- neutral Li atom interacting with a neutral Mo atom in vacuum, lowest state identified, atoms colliding head-on, vs. initial relative kinetic energy: scalar-relativistic r²SCAN (remark: not checked against measurements) minimum approach distance at an energy of 1000 eV 0.3165 Å, minimum approach distance at an energy of 3000 eV 0.1823 Å
- neutral Cu atom interacting with a neutral Kr atom in vacuum, lowest state identified, atoms colliding head-on, vs. initial relative kinetic energy: scalar-relativistic PBE0 (remark: not checked against measurements) minimum approach distance at an energy of 1 eV 2.060 Å, minimum approach distance at an energy of 3 eV 1.806 Å, minimum approach distance at an energy of 10 eV 1.537 Å, minimum approach distance at an energy of 30 eV 1.289 Å, minimum approach distance at an energy of 100 eV 1.019 Å, minimum approach distance at an energy of 300 eV 0.803 Å
- neutral Ru atom interacting with a neutral W atom in vacuum, lowest state identified, atoms colliding head-on, vs. initial relative kinetic energy: scalar-relativistic CCSD(T) (remark: not checked against measurements; lacks spin-orbit coupling, which matters here) minimum approach distance at an energy of 1 eV 1.648 Å, minimum approach distance at an energy of 3 eV 1.604 Å, minimum approach distance at an energy of 10 eV 1.505 Å, minimum approach distance at an energy of 30 eV 1.358 Å
- neutral In atom interacting with a neutral Pb atom in vacuum, lowest state identified, atoms colliding head-on, vs. initial relative kinetic energy: scalar-relativistic ωB97M-V (remark: not checked against measurements; lacks spin-orbit coupling, which matters here) minimum approach distance at an energy of 1 eV 2.193 Å, minimum approach distance at an energy of 3 eV 2.053 Å, minimum approach distance at an energy of 10 eV 1.818 Å, minimum approach distance at an energy of 30 eV 1.568 Å, minimum approach distance at an energy of 100 eV 1.287 Å
- neutral Mn atom interacting with a neutral Ru atom in vacuum, lowest state identified, atoms colliding head-on, vs. initial relative kinetic energy: scalar-relativistic r²SCAN (remark: not checked against measurements) minimum approach distance at an energy of 1 eV 1.644 Å, minimum approach distance at an energy of 3 eV 1.546 Å, minimum approach distance at an energy of 10 eV 1.393 Å, minimum approach distance at an energy of 30 eV 1.218 Å, minimum approach distance at an energy of 100 eV 1.001 Å, minimum approach distance at an energy of 300 eV 0.798 Å
- neutral Si atom interacting with a neutral Pb atom in vacuum, lowest state identified, atoms colliding head-on, vs. initial relative kinetic energy: scalar-relativistic LDA (remark: not checked against measurements; lacks spin-orbit coupling, which matters here) minimum approach distance at an energy of 1 eV 1.816 Å, minimum approach distance at an energy of 3 eV 1.731 Å, minimum approach distance at an energy of 10 eV 1.561 Å, minimum approach distance at an energy of 30 eV 1.339 Å, minimum approach distance at an energy of 100 eV 1.066 Å
- neutral B atom interacting with a neutral Sn atom in vacuum, lowest state identified, atoms colliding head-on, vs. initial relative kinetic energy: scalar-relativistic MP2 (remark: not checked against measurements) minimum approach distance at an energy of 1000 eV 0.3989 Å, minimum approach distance at an energy of 3000 eV 0.2528 Å
- neutral Sb atom interacting with a neutral La atom in vacuum, lowest state identified, atoms colliding head-on, vs. initial relative kinetic energy: scalar-relativistic r²SCAN (remark: not checked against measurements) minimum approach distance at an energy of 300 eV 1.015 Å, minimum approach distance at an energy of 1000 eV 0.743 Å, minimum approach distance at an energy of 3000 eV 0.535 Å
- neutral He atom interacting with a neutral Os atom in vacuum, lowest state identified, atoms colliding head-on, vs. initial relative kinetic energy: scalar-relativistic CCSD(T) (remark: not checked against measurements) minimum approach distance at an energy of 300 eV 0.4733 Å, minimum approach distance at an energy of 1000 eV 0.300 Å, minimum approach distance at an energy of 3000 eV 0.1841 Å
- an isolated pair of neutral Kr and Sb atoms, lowest electronic state found, head-on collision, by centre-of-mass energy: scalar-relativistic r²SCAN (remark: not checked against measurements) minimum approach distance at an energy of 1000 eV 0.685 Å, minimum approach distance at an energy of 3000 eV 0.4809 Å
- an isolated pair of neutral Ni and Cs atoms, lowest electronic state found, head-on collision, by centre-of-mass energy: scalar-relativistic LDA (remark: not checked against measurements) minimum approach distance at an energy of 1000 eV 0.633 Å, minimum approach distance at an energy of 3000 eV 0.4545 Å
- an isolated pair of neutral Sb and Pt atoms, lowest electronic state found, head-on collision, by centre-of-mass energy: scalar-relativistic CCSD(T) (remark: not checked against measurements; lacks spin-orbit coupling, which matters here) minimum approach distance at an energy of 1 eV 1.905 Å, minimum approach distance at an energy of 3 eV 1.844 Å, minimum approach distance at an energy of 10 eV 1.706 Å, minimum approach distance at an energy of 30 eV 1.519 Å, minimum approach distance at an energy of 100 eV 1.266 Å
- neutral S atom interacting with a neutral Zr atom in vacuum, lowest state identified, atoms colliding head-on, vs. initial relative kinetic energy: scalar-relativistic CCSD(T) (remark: not checked against measurements; less sure, as one determinant describes the pair poorly) minimum approach distance at an energy of 100 eV 1.037 Å
- an isolated pair of neutral O and Ba atoms, lowest electronic state found, head-on collision, by centre-of-mass energy: scalar-relativistic ωB97M-V (remark: not checked against measurements) minimum approach distance at an energy of 1 eV 1.432 Å, minimum approach distance at an energy of 3 eV 1.388 Å, minimum approach distance at an energy of 10 eV 1.284 Å, minimum approach distance at an energy of 30 eV 1.133 Å, minimum approach distance at an energy of 100 eV 0.925 Å, minimum approach distance at an energy of 300 eV 0.703 Å
- neutral V atom interacting with a neutral W atom in vacuum, lowest state identified, atoms colliding head-on, vs. initial relative kinetic energy: scalar-relativistic MP2 (remark: not checked against measurements; lacks spin-orbit coupling, which matters here; far from CCSD(T), as second order isn't enough) minimum approach distance at an energy of 1 eV 1.425 Å, minimum approach distance at an energy of 3 eV 1.401 Å, minimum approach distance at an energy of 10 eV 1.335 Å, minimum approach distance at an energy of 30 eV 1.217 Å
- neutral Mn atom interacting with a neutral Hf atom in vacuum, lowest state identified, atoms colliding head-on, vs. initial relative kinetic energy: scalar-relativistic PBE0 (remark: not checked against measurements) minimum approach distance at an energy of 300 eV 0.832 Å, minimum approach distance at an energy of 1000 eV 0.627 Å, minimum approach distance at an energy of 3000 eV 0.454 Å
- neutral Kr atom interacting with a neutral Cd atom in vacuum, lowest state identified, atoms colliding head-on, vs. initial relative kinetic energy: scalar-relativistic Hartree-Fock (remark: not checked against measurements) minimum approach distance at an energy of 1000 eV 0.672 Å, minimum approach distance at an energy of 3000 eV 0.4737 Å
- neutral V atom interacting with a neutral Hf atom in vacuum, lowest state identified, atoms colliding head-on, vs. initial relative kinetic energy: scalar-relativistic LDA (remark: not checked against measurements; lacks spin-orbit coupling, which matters here) minimum approach distance at an energy of 1 eV 1.578 Å, minimum approach distance at an energy of 3 eV 1.530 Å, minimum approach distance at an energy of 10 eV 1.416 Å, minimum approach distance at an energy of 30 eV 1.254 Å, minimum approach distance at an energy of 100 eV 1.034 Å
- neutral F atom interacting with a neutral Fe atom in vacuum, lowest state identified, atoms colliding head-on, vs. initial relative kinetic energy: scalar-relativistic ωB97M-V (remark: not checked against measurements) minimum approach distance at an energy of 1 eV 1.309 Å, minimum approach distance at an energy of 3 eV 1.262 Å, minimum approach distance at an energy of 10 eV 1.153 Å, minimum approach distance at an energy of 30 eV 0.992 Å, minimum approach distance at an energy of 100 eV 0.757 Å, minimum approach distance at an energy of 300 eV 0.564 Å
- neutral H atom interacting with a neutral Ni atom in vacuum, lowest state identified, atoms colliding head-on, vs. initial relative kinetic energy: scalar-relativistic CCSD(T) (remark: not checked against measurements) minimum approach distance at an energy of 1000 eV 0.1566 Å, minimum approach distance at an energy of 3000 eV 0.0781 Å
- an isolated pair of neutral Mg and Br atoms, lowest electronic state found, head-on collision, by centre-of-mass energy: scalar-relativistic MP2 (remark: not checked against measurements; the basis may hold a barely bound electron too tightly) minimum approach distance at an energy of 300 eV 0.697 Å
- an isolated pair of neutral Ge and Au atoms, lowest electronic state found, head-on collision, by centre-of-mass energy: scalar-relativistic Hartree-Fock (remark: not checked against measurements) minimum approach distance at an energy of 1000 eV 0.679 Å, minimum approach distance at an energy of 3000 eV 0.501 Å
- neutral He atom interacting with a neutral Pd atom in vacuum, lowest state identified, atoms colliding head-on, vs. initial relative kinetic energy: scalar-relativistic ωB97M-V (remark: not checked against measurements) minimum approach distance at an energy of 1 eV 1.506 Å, minimum approach distance at an energy of 3 eV 1.306 Å, minimum approach distance at an energy of 10 eV 1.075 Å, minimum approach distance at an energy of 30 eV 0.856 Å, minimum approach distance at an energy of 100 eV 0.622 Å, minimum approach distance at an energy of 300 eV 0.4408 Å
- neutral N atom interacting with a neutral Zr atom in vacuum, lowest state identified, atoms colliding head-on, vs. initial relative kinetic energy: scalar-relativistic MP2 (remark: not checked against measurements) minimum approach distance at an energy of 1 eV 1.285 Å, minimum approach distance at an energy of 3 eV 1.250 Å, minimum approach distance at an energy of 10 eV 1.160 Å, minimum approach distance at an energy of 30 eV 1.021 Å, minimum approach distance at an energy of 300 eV 0.626 Å, minimum approach distance at an energy of 1000 eV 0.4157 Å
- neutral Li atom interacting with a neutral S atom in vacuum, lowest state identified, atoms colliding head-on, vs. initial relative kinetic energy: scalar-relativistic r²SCAN (remark: not checked against measurements) minimum approach distance at an energy of 1 eV 1.433 Å, minimum approach distance at an energy of 3 eV 1.335 Å, minimum approach distance at an energy of 10 eV 1.129 Å, minimum approach distance at an energy of 30 eV 0.848 Å, minimum approach distance at an energy of 100 eV 0.585 Å, minimum approach distance at an energy of 300 eV 0.3982 Å
- an isolated pair of neutral Rb and Ta atoms, lowest electronic state found, head-on collision, by centre-of-mass energy: scalar-relativistic LDA (remark: not checked against measurements; lacks spin-orbit coupling, which matters here) minimum approach distance at an energy of 1 eV 2.183 Å, minimum approach distance at an energy of 3 eV 1.987 Å, minimum approach distance at an energy of 10 eV 1.729 Å, minimum approach distance at an energy of 30 eV 1.474 Å, minimum approach distance at an energy of 100 eV 1.182 Å
- an isolated pair of neutral F and Ta atoms, lowest electronic state found, head-on collision, by centre-of-mass energy: scalar-relativistic PBE0 (remark: not checked against measurements) minimum approach distance at an energy of 300 eV 0.692 Å, minimum approach distance at an energy of 1000 eV 0.4921 Å, minimum approach distance at an energy of 3000 eV 0.3366 Å
- neutral Mg atom interacting with a neutral Ca atom in vacuum, lowest state identified, atoms colliding head-on, vs. initial relative kinetic energy: scalar-relativistic CCSD(T) (remark: not checked against measurements) minimum approach distance at an energy of 30 eV 1.261 Å, minimum approach distance at an energy of 100 eV 0.914 Å, minimum approach distance at an energy of 300 eV 0.629 Å, minimum approach distance at an energy of 1000 eV 0.4179 Å, minimum approach distance at an energy of 3000 eV 0.2556 Å
- neutral He atom interacting with a neutral I atom in vacuum, lowest state identified, atoms colliding head-on, vs. initial relative kinetic energy: scalar-relativistic ωB97M-V (remark: not checked against measurements) minimum approach distance at an energy of 1000 eV 0.290 Å, minimum approach distance at an energy of 3000 eV 0.1662 Å
- neutral Mn atom interacting with a neutral Tl atom in vacuum, lowest state identified, atoms colliding head-on, vs. initial relative kinetic energy: scalar-relativistic LDA (remark: not checked against measurements; lacks spin-orbit coupling, which matters here) minimum approach distance at an energy of 1 eV 2.006 Å, minimum approach distance at an energy of 3 eV 1.877 Å, minimum approach distance at an energy of 10 eV 1.667 Å, minimum approach distance at an energy of 30 eV 1.427 Å, minimum approach distance at an energy of 100 eV 1.137 Å
- neutral Kr atom interacting with a neutral Rb atom in vacuum, lowest state identified, atoms colliding head-on, vs. initial relative kinetic energy: scalar-relativistic Hartree-Fock (remark: not checked against measurements) minimum approach distance at an energy of 1 eV 2.735 Å, minimum approach distance at an energy of 3 eV 2.368 Å, minimum approach distance at an energy of 10 eV 1.972 Å, minimum approach distance at an energy of 30 eV 1.601 Å, minimum approach distance at an energy of 100 eV 1.196 Å, minimum approach distance at an energy of 300 eV 0.889 Å
- neutral Na atom interacting with a neutral Hg atom in vacuum, lowest state identified, atoms colliding head-on, vs. initial relative kinetic energy: scalar-relativistic PBE0 (remark: not checked against measurements) minimum approach distance at an energy of 1 eV 2.268 Å, minimum approach distance at an energy of 3 eV 1.966 Å, minimum approach distance at an energy of 10 eV 1.620 Å, minimum approach distance at an energy of 30 eV 1.326 Å, minimum approach distance at an energy of 100 eV 1.032 Å, minimum approach distance at an energy of 300 eV 0.779 Å